* c-Na₃PSe₄: r2SCAN G_VRH 6.38 GPa, Young's modulus E in the Hill approximation 17.54 GPa, elastic constant C11 40.92 GPa, elastic constant C12 14.53 GPa, elastic constant C44 3.74 GPa
* trigonal In₃Ga₂AlN₆ (P3m1): PET-OMat-S (machine-learned potential) G_VRH 74.48 GPa, Young's modulus E in the Hill approximation 189.9 GPa, elastic constant C11 241.0 GPa, elastic constant C12 90.58 GPa, elastic constant C13 78.00 GPa, elastic constant C33 293.4 GPa
* trigonal Ge₃S₂Se (P3̄m1): PBEsol G_VRH 51.90 GPa, Young's modulus E in the Hill approximation 124.8 GPa, elastic constant C11 135.1 GPa, elastic constant C12 28.36 GPa, elastic constant C13 46.45 GPa, elastic constant C33 115.0 GPa
* rhombohedral Pb₅S₂Se₃ (R3̄m): PET-OMat-S (machine-learned potential) G_VRH 24.11 GPa, Young's modulus E in the Hill approximation 61.75 GPa, elastic constant C11 77.80 GPa, elastic constant C12 26.24 GPa, elastic constant C13 37.20 GPa, elastic constant C33 65.68 GPa